Computed values

interstitial oxygen close to the interface between Al2O3 and Al0.25Ga0.75N(0001) (0.5 Å into the Al0.25Ga0.75N from interface 1, the Ga face, (0001), of Al0.25Ga0.75N against Al2O3, bonded to 1 Al + 3 Ga at charge +2, bonded to 1 Al + 2 Ga at charge -2) was studied in HSE06 (remark: one site in one model; includes a wider rearrangement of the stack; the defect moves or rebonds away from this site; this method missed its lab check; includes rebonding), where its vertical level above valence band of Al0.25Ga0.75N (charge +1 to 0) equals 2.81 eV, its relaxation energy after the vertical transition (charge +1 to 0) equals 1.51 eV and its mass-weighted displacement ΔQ between the charge states (+1/0) equals 11.0 amu^½ Å.